DFT results

At the harmonic transition-state theory on RPBE//rev-vdW-DF2 level, the loss of one N atom from adsorbed CH2N to the Al/Co-terminated CoAl(110) surface, leaving CH2* and N* shows a 200 °C forward rate constant, log10(k/s⁻¹) of -6.1, a 300 °C forward rate constant, log10(k/s⁻¹) of -2.7, a 400 °C forward rate constant, log10(k/s⁻¹) of -0.4 and a log10 of the reverse rate constant in s⁻¹ at 300 °C, per site at unit coverages of -0.2.
At the harmonic transition-state theory on optB88-vdW//rev-vdW-DF2 level, the loss of one H atom from adsorbed CH3CCCCH3 to the Co/Si-terminated CoSi2(110) surface, leaving CH3CCCCH2* and H* (remark: the same calculation in rev-vdW-DF2 missed its lab check on barriers) shows a 200 °C forward rate constant, log10(k/s⁻¹) of 6.2, a 300 °C forward rate constant, log10(k/s⁻¹) of 7.2, a 400 °C forward rate constant, log10(k/s⁻¹) of 7.9 and a log10 of the reverse rate constant in s⁻¹ at 300 °C, per site at unit coverages of 8.0.
According to harmonic transition-state theory on r2SCAN+rVV10//rev-vdW-DF2, H elimination from adsorbed cyclo[CH(SiH)CHCHCHCH] to adsorbed cyclo[CH(Si)CHCHCHCH] plus adsorbed H on the Si-terminated NbSi2(10-12) surface (remark: the same calculation in rev-vdW-DF2 missed its lab check on barriers) has a 200 °C forward rate constant, log10(k/s⁻¹) of 13.0, a 300 °C forward rate constant, log10(k/s⁻¹) of 13.1, a 400 °C forward rate constant, log10(k/s⁻¹) of 13.1 and a log10 of the reverse rate constant in s⁻¹ at 300 °C, per site at unit coverages of 9.2.
At the harmonic transition-state theory on optB88-vdW//rev-vdW-DF2 level, H loss from cyclo[CCCH2CHCHCHCH2CH]* to the surface, giving cyclo[CCCH2CHCHCCH2CH]* + H*, on Rh(111) (remark: the same calculation in rev-vdW-DF2 missed its lab check on barriers) shows a 200 °C forward rate constant, log10(k/s⁻¹) of 6.6, a 300 °C forward rate constant, log10(k/s⁻¹) of 7.7, a 400 °C forward rate constant, log10(k/s⁻¹) of 8.5 and a log10 of the reverse rate constant in s⁻¹ at 300 °C, per site at unit coverages of 7.2.
At the harmonic transition-state theory on optB88-vdW//rev-vdW-DF2 level, the reaction SiH2F2* → SiH2F* + F* on Si-terminated TaSi2(10-12) (remark: the same calculation in rev-vdW-DF2 missed its lab check on barriers) shows a 200 °C forward rate constant, log10(k/s⁻¹) of 6.2, a 300 °C forward rate constant, log10(k/s⁻¹) of 7.4, a 400 °C forward rate constant, log10(k/s⁻¹) of 8.2, a log10 of the reverse rate constant in s⁻¹ at 300 °C, per site at unit coverages of 6.7 and a log10 of the reactive sticking probability at 300 °C of -4.1.
According to harmonic transition-state theory on optB88-vdW//rev-vdW-DF2, the surface reaction NH2_ads → NH_ads + H_ads on single-crystal Mo(111) (remark: the same calculation in rev-vdW-DF2 missed its lab check on barriers) has a 200 °C forward rate constant, log10(k/s⁻¹) of 3.4, a 300 °C forward rate constant, log10(k/s⁻¹) of 5.1, a 400 °C forward rate constant, log10(k/s⁻¹) of 6.3 and a log10 of the reverse rate constant in s⁻¹ at 300 °C, per site at unit coverages of 2.0.
At the harmonic transition-state theory on r2SCAN+rVV10//rev-vdW-DF2 level, Al(CH3)3* → Al(CH3)2* + CH3* on Ru-precovered, Al-terminated RuAl(100) (22.3 Ru/nm²) (slab area 1.07 × 10⁻¹⁴ cm² per cell) (remark: the same calculation in rev-vdW-DF2 missed its lab check on clean surfaces' barriers; the program warned about an electronic state; an adsorbed state may be short-lived; it may split as it lands; the layer is metastable; no saddle was found on the path; may be too fast, as any rise to the separated fragments isn't counted) shows a 200 °C forward rate constant, log10(k/s⁻¹) of 13.0, a 300 °C forward rate constant, log10(k/s⁻¹) of 13.1 and a 400 °C forward rate constant, log10(k/s⁻¹) of 13.1.
According to harmonic transition-state theory on r2SCAN+rVV10//rev-vdW-DF2, splitting of chemisorbed CH3C(CH)CH2 into adsorbed CH3C(CH)CH and a hydrogen adatom on Si-terminated Mo3Si(110) (remark: the same calculation in rev-vdW-DF2 missed its lab check on barriers) has a 200 °C forward rate constant, log10(k/s⁻¹) of 8.2, a 300 °C forward rate constant, log10(k/s⁻¹) of 9.2, a 400 °C forward rate constant, log10(k/s⁻¹) of 9.9 and a log10 of the reverse rate constant in s⁻¹ at 300 °C, per site at unit coverages of 8.2.
According to harmonic transition-state theory on RPBE//rev-vdW-DF2, SiBr2I* dissociation into SiBrI* and Br* on the Si-terminated C49-TiSi2(021) surface (a < c < b) (remark: the surface itself rearranges; a bond is so stretched that an adsorbate may be little more than its pieces; the barrier may be far too high, as the path may not begin at the reactant's lowest pose) has a 200 °C forward rate constant, log10(k/s⁻¹) of 8.6, a 300 °C forward rate constant, log10(k/s⁻¹) of 9.4 and a 400 °C forward rate constant, log10(k/s⁻¹) of 9.9.
According to harmonic transition-state theory on r2SCAN+rVV10//rev-vdW-DF2, scission of surface-bound AlH(CH3)Cl into surface-bound AlHCl and CH3 on the Al/Rh termination of RhAl(110) (remark: the same calculation in rev-vdW-DF2 missed its lab check on barriers) has a 200 °C forward rate constant, log10(k/s⁻¹) of 6.4, a 300 °C forward rate constant, log10(k/s⁻¹) of 7.5, a 400 °C forward rate constant, log10(k/s⁻¹) of 8.2 and a log10 of the reactive sticking probability at 300 °C of 0.0.
According to harmonic transition-state theory on optB88-vdW//rev-vdW-DF2, TiNI* decomposition to TiI* + N* on the mixed N–Ti termination of TiN(100) (remark: the same calculation in rev-vdW-DF2 missed its lab check on barriers) has a 200 °C forward rate constant, log10(k/s⁻¹) of -21.8, a 300 °C forward rate constant, log10(k/s⁻¹) of -15.8, a 400 °C forward rate constant, log10(k/s⁻¹) of -11.7 and a log10 of the reverse rate constant in s⁻¹ at 300 °C, per site at unit coverages of 11.0.
According to harmonic transition-state theory on optB88-vdW//rev-vdW-DF2, the reaction C2H5* → CH3* + CH2* on Ir(211) (remark: the same calculation in rev-vdW-DF2 missed its lab check on barriers) has a 200 °C forward rate constant, log10(k/s⁻¹) of 2.4, a 300 °C forward rate constant, log10(k/s⁻¹) of 4.3, a 400 °C forward rate constant, log10(k/s⁻¹) of 5.7 and a log10 of the reverse rate constant in s⁻¹ at 300 °C, per site at unit coverages of -0.2.
At the harmonic transition-state theory on r2SCAN+rVV10//rev-vdW-DF2 level, the reaction SiI* → I* + Si* on Ru/Si-terminated CsCl-type RuSi(110) (remark: the same calculation in rev-vdW-DF2 missed its lab check on barriers) shows a 200 °C forward rate constant, log10(k/s⁻¹) of 8.1, a 300 °C forward rate constant, log10(k/s⁻¹) of 8.9, a 400 °C forward rate constant, log10(k/s⁻¹) of 9.4 and a log10 of the reverse rate constant in s⁻¹ at 300 °C, per site at unit coverages of 8.6.
At the harmonic transition-state theory on r2SCAN+rVV10//rev-vdW-DF2 level, Al/Sc-terminated Al3Sc(111): AlH2(N(CH3)3)* -> AlH2* + N(CH3)3* (remark: the same calculation in rev-vdW-DF2 missed its lab check on barriers) shows a 200 °C forward rate constant, log10(k/s⁻¹) of 6.0, a 300 °C forward rate constant, log10(k/s⁻¹) of 7.3, a 400 °C forward rate constant, log10(k/s⁻¹) of 8.3 and a log10 of the reverse rate constant in s⁻¹ at 300 °C, per site at unit coverages of 7.7.
According to harmonic transition-state theory on optB88-vdW//rev-vdW-DF2, the reaction Ti(CH2)Cl3* → TiCl3* + CH2* on Al-terminated Al3Ti(110) (remark: the same calculation in rev-vdW-DF2 missed its lab check on barriers) has a 200 °C forward rate constant, log10(k/s⁻¹) of 6.4, a 300 °C forward rate constant, log10(k/s⁻¹) of 7.7, a 400 °C forward rate constant, log10(k/s⁻¹) of 8.5 and a log10 of the reverse rate constant in s⁻¹ at 300 °C, per site at unit coverages of 7.4.
At the harmonic transition-state theory on optB88-vdW//rev-vdW-DF2 level, the decomposition of adsorbed cyclo[CH(SiCl3)CHCHCHCH] to adsorbed cyclo[CH(SiCl2)CHCHCHCH] and adsorbed Cl on Si-terminated RhSi(011) (MnP structure type, cell axes b < a < c) (remark: the same calculation in rev-vdW-DF2 missed its lab check on barriers) shows a 200 °C forward rate constant, log10(k/s⁻¹) of 1.1, a 300 °C forward rate constant, log10(k/s⁻¹) of 3.3, a 400 °C forward rate constant, log10(k/s⁻¹) of 4.8, a log10 of the reverse rate constant in s⁻¹ at 300 °C, per site at unit coverages of -10.2 and a log10 of the reactive sticking probability at 300 °C of -1.1.